Formula, Space group, Functional, Result
Na2CuGaF7, C2/c, r2SCAN+U, mean atoms-in-molecules (AIM) charge on Na 0.92 e; mean atoms-in-molecules (AIM) charge on Cu 1.47 e; mean atoms-in-molecules (AIM) charge on Ga 2.20 e; mean atoms-in-molecules (AIM) charge on F -0.79 e
chalcopyrite CuAlSe2, -, r2SCAN, mean atoms-in-molecules (AIM) charge on Cu 0.42 e; mean atoms-in-molecules (AIM) charge on Al 2.21 e; mean atoms-in-molecules (AIM) charge on Se -1.31 e
Y2NiPt3Ga4, P-4m2, r2SCAN, mean atoms-in-molecules (AIM) charge on Y 1.84 e; mean atoms-in-molecules (AIM) charge on Ni -0.26 e; mean atoms-in-molecules (AIM) charge on Pt -1.59 e; mean atoms-in-molecules (AIM) charge on Ga 0.33 e
ZrCoNi4, F-43m, r2SCAN, ΔHf -0.28 eV/atom
NaRa2PuO6, Fm-3m, r2SCAN shifted to the HSE06 gap, refractive index in the long-wavelength limit 2.06; high-frequency relative permittivity 4.26; n at 589 nm 2.14; V-number 18; threshold energy for direct absorption of 1 per micrometer 3.49 eV; computed absorption threshold measured from the band-gap energy 0.05 eV
CaLa5Pt6, Immm, r2SCAN, Vzz(Ca) 0.55 ×10²¹ V/m²; EFG asymmetry parameter η at the Ca site 0.80; size of the Ca NMR quadrupolar coupling CQ 0.545 MHz; highest zero-field quadrupole resonance frequency of the Ca nuclei 0.109 MHz
C15H18N4, P-1, r2SCAN+rVV10, mh* (3° from b) 2.9 mₑ; hole effective mass at 22° from the a* axis 8.7 mₑ; hole eff. mass (18° from ab-plane normal) 31 mₑ
MnBPO4(OH)2, P3221, HSE06, maximum magnitude of the atomic-sphere moment μ(Mn) 4.33 μ_B
BaZn2Al3, P6/mmm, r2SCAN, size of the Zn NMR quadrupolar coupling CQ 13.3 MHz; highest zero-field quadrupole resonance frequency of the Zn nuclei 3.99 MHz; Vzz(Al) 0.63 ×10²¹ V/m²; EFG asymmetry parameter η at the Al site 0.62; size of the Al NMR quadrupolar coupling CQ 2.22 MHz; highest zero-field quadrupole resonance frequency of the Al nuclei 0.624 MHz
Hf3Ti2Al4, C2/m, r2SCAN, minimum Ti–Al interatomic distance 2.62 Å; shortest Al–Al bond length 2.66 Å; minimum Hf–Al interatomic distance 2.90 Å
Ti5TaIn2, I4/mmm, r2SCAN, mean atoms-in-molecules (AIM) charge on Ti 0.76 e; mean atoms-in-molecules (AIM) charge on Ta -1.68 e; mean atoms-in-molecules (AIM) charge on In -1.05 e
FrTaSiS5, P-1, r2SCAN+rVV10, Vzz(Fr) -7.66 ×10²¹ V/m²; EFG asymmetry parameter η at the Fr site 0.74; Vzz(Ta) 10.0 ×10²¹ V/m²; EFG asymmetry parameter η at the Ta site 0.41; size of the Ta NMR quadrupolar coupling CQ 768 MHz; highest zero-field quadrupole resonance frequency of the Ta nuclei 162 MHz
Y6CoRh5, Cmmm, r2SCAN, m(Co) 1.50 μ_B
Fe2GaAl, I4/mmm, r2SCAN, volume scaling exponent of the magnetic moment 1.06; bulk modulus B 123 GPa
BaCrF4, I4/mcm, r2SCAN+U, dE_g/dP 11.4 meV/GPa; computed band-gap deformation potential dE_g/d ln V -0.68 eV; computed dE_g^dir/d ln V 0.06 eV; volume scaling exponent of the magnetic moment 0.03; bulk modulus B 59.7 GPa
Rb2CaZnF6, Fm-3m, r2SCAN shifted to the HSE06 gap, refractive index in the long-wavelength limit 1.47; high-frequency relative permittivity 2.15; n at 589 nm 1.47; V-number 110; threshold energy for direct absorption of 1 per micrometer 8.95 eV; computed absorption threshold measured from the band-gap energy 0.95 eV